{"formula": "tetragonal Ag₉Al₂Sn", "sg": "P4/mmm", "case": "neutral vacant Ag site (Va(Ag)) (site 2 of 4), pure-element reservoirs, 24-atom supercell", "xc": "r2SCAN+SOC", "remark": "doubtful: it includes the strain energy of another functional's geometry", "energy of formation [eV]": 0.81}
{"formula": "monoclinic AgHg₂InS₄", "sg": "Cm", "case": "(010) slab, 6.2-Å-thick slab", "xc": "DFT (r2SCAN)", "average nearest-neighbor distance [Å]": 2.395, "geometric slab thickness excluding atomic radii [Å]": 5.628, "separation of the closest pair of atoms [Å]": 2.319}
{"formula": "triclinic Hg₃Rb₂S₈Sn₂", "sg": "P1̄", "xc": "DFT (r2SCAN)", "remark": "doubtful", "orientationally averaged effective hole mass (harmonic average) [m₀]": 1.395}
{"formula": "tetragonal AuCo₂Te₄", "sg": "I4₁/amd", "case": "Al at the Co position (Al(Co)), on 1 of 8 sublattice sites", "xc": "hybrid DFT (HSE06)", "density of electronic states g(E) within roughly 0.4 eV on either side of the Fermi level [states/eV per atom]": 0.300}
{"formula": "Sn4SSe7", "sg": "Cm", "xc": "SCAN", "computed band gap [eV]": 0.94}
{"formula": "trigonal Al₃In₃NP₅", "sg": "P3m1", "case": "Fe at the Al position (Fe(Al)) (site 1 of 3), on 1 of 9 sublattice sites", "xc": "MS-B86bl", "remark": "doubtful: the cell isn't fully relaxed", "net magnetic moment of the simulation cell (spin only) [Bohr magnetons]": 4.889, "largest on-site spin moment [Bohr magnetons]": 3.420}
{"formula": "Zr2N", "sg": "I41/amd", "xc": "DFT-PBEsol", "enthalpy of formation [eV per atom]": -1.38}
{"formula": "tetragonal CrMoN₂NbW", "sg": "P4mm", "xc": "SevenNet-l3i5 (machine-learned potential)", "cell volume per atom [Å3/atom]": 12.0}
{"formula": "CuCo2Sn2", "sg": "Pmma", "case": "Al substituting for Sn (6-fold site), 25% Al", "xc": "hybrid DFT (HSE06)", "density of electronic states g(E) within roughly 0.4 eV on either side of the Fermi level [states/eV per atom]": 0.234, "spin polarization near the Fermi level [%]": 4.26, "net magnetic moment of the simulation cell (spin only) [Bohr magnetons]": 4.594, "largest on-site spin moment [Bohr magnetons]": 1.583}
{"formula": "rhombohedral Cu₃NbS₃Se", "sg": "R3m", "case": "P at the Se position (P(Se)), on 1 of 4 sublattice sites", "xc": "OFR2", "remark": "doubtful: it includes the strain energy of another functional's geometry", "substitutional energy [eV]": 1.60}
{"formula": "tetragonal IrSi₃Tb", "sg": "I4mm", "case": "(100) slab, 8.3-Å-thick slab", "xc": "DFT-PBEsol", "density of electronic states g(E) within roughly 0.2 eV on either side of the Fermi level [states/eV per atom]": 1.699, "spin polarization near the Fermi level [%]": -73.82, "largest on-site spin moment [Bohr magnetons]": 5.847}
{"formula": "orthorhombic MgO₄SiZn", "sg": "Pmc2₁", "case": "Cu at the Mg position (Cu(Mg)), on 1 of 4 sublattice sites", "xc": "DFT-PBEsol", "net magnetic moment of the simulation cell (spin only) [Bohr magnetons]": 1, "largest on-site spin moment [Bohr magnetons]": 0.582}